Within G0W0+BSE, tetragonal lithium aluminum hydride Li2AlH5 in No. 123 is found to have a binding energy of the lowest zero-momentum exciton of 0.668 eV and a refractive index at λ = 589 nm from the Bethe–Salpeter equation of 1.905.
rhombohedral lutetium indium selenide LuInSe2 in No. 160 was studied in DSH+SOC, where its calculated Eg equals 1.14 eV.
thortveitite-type cobalt pyrophosphate was studied in mTASK, where its net magnetization equals 0.55 μB/atom.
CaYPS in R3m was studied in HLE16, where its effective mass of electrons equals 0.45 m0.
B3 magnesium telluride (ε_[001] = -1%, uniaxial) was studied in PBEsol+D3(BJ)-ATM (remark: without LO-TO splitting), where its highest Γ-point phonon frequency equals 251 cm-1. Experiment gives unstrained MgTe (phase not stated) a zone-centre TO phonon of 235 cm⁻¹ (300 K, Raman spectroscopy).
tetragonal magnesium mercury cadmium sulfide Mg2HgCd2S5 in No. 119 (pressure: 1.5 GPa) was studied in DFT (LDA), where its cell volume per atom equals 22.7 Å³ per atom.
Within DFT-PBEsol, tetragonal ordered Zr2As0.25P0.75 in No. 107 is found to have a cell volume per atom of 18.3 Å³ per atom.
Within DFT-PBEsol, orthorhombic Ga5NP4 in No. 44 (remark: without LO-TO splitting) is found to have a highest Γ-point phonon frequency of 571 cm-1.
tetragonal Rb-Sr-In compound Rb2SrIn in No. 123 (at the lattice parameters of Ba2SrIn) was studied in r2SCAN+SOC (remark: doubtful), where its near-Fermi-level density of states (DOS, window half-width ≈ 0.2 eV) equals 1.054 states/eV per atom and its mean magnitude of the group velocity on the Fermi surface equals 2.484 10⁵ m/s.
β-zirconium monosilicide in No. 63 was studied in DFT-r2SCAN, where its lowest zone-center optical phonon frequency (negative if imaginary) equals 160.3 cm-1.
orthorhombic zinc bismuth indium sulfide ZnBiInS4 in No. 74 was studied in DFT-PBEsol, where its compression modulus equals 70 GPa.
Within MGGAC, zircon-type hafnium silicate (+2% (001) biaxial strain) is found to have a calculated min. direct gap of 6.153 eV.
tetragonal rhodium zinc germanide Rh2ZnGe in No. 123 was studied in DFT-HSE06 (remark: without LO-TO splitting), where its highest Γ-point phonon frequency equals 239 cm-1.
Within DFT-PBEsol, TaZr2W3C3 in P3m1 is found to have a cell volume per atom of 13.7 Å³ per atom.
AlB2-type NbB2 in P6/mmm was studied in DFT (LDA), where its cell volume per atom equals 9.0 Å³ per atom.
Within PET-OMat-S (machine-learned potential), rhombohedral lanthanum indium selenide LaInSe2 in No. 166 is found to have a formation energy from the elements of -1.37 eV atom⁻¹.
Within DFT-r2SCAN, hexagonal magnesium tantalum carbide MgTa2C in No. 194 is found to have a calculated Eg of 0.00 eV.
Within DFT-HSE06, cubic Sc-Cu-Cd compound ScCu4Cd in No. 216 (remark: without LO-TO splitting) is found to have a highest Γ-point phonon frequency of 287 cm-1.
trigonal silver aluminum sulfide in No. 156 was studied in DFT-PBEsol, where its formation energy from the elements equals -0.74 eV atom⁻¹.
Within TASK, trigonal HfSSe7Sn3 in No. 156 is found to have an effective mass of electrons of 0.52 m0.
Within DFT-PBEsol, tetragonal Ag2Br3Cl2Cs3 in No. 139 is found to have a calculated Eg of 2.08 eV.
Within BEEF-vdW, cubic Rh-In compound RhIn2 in No. 225 (at the lattice parameters of AuIn2) is found to have a near-Fermi-level density of states (DOS, window half-width ≈ 0.2 eV) of 0.688 states/eV per atom, a mean magnitude of the group velocity on the Fermi surface of 6.496 10⁵ m/s, an isotropically averaged Drude plasma energy of 5.801 eV and a directionally averaged resistivity–mean free path product of 10.79 10⁻¹⁶ Ω m².
orthorhombic magnesium cadmium zinc sulfide MgCd2Zn3S6 in No. 25 was studied in DFT-PBEsol, where its formation energy from the elements equals -0.85 eV atom⁻¹.
LaRu2Si2N in I4/mmm (-3% uniaxial strain along [110]) was studied in DFT-r2SCAN, where its cell volume per atom equals 15.8 Å³ per atom.